Crystal	Method	net spin moment [μ_B/atom]
stannite-type Cu2HgSnS4	HSE06	0.00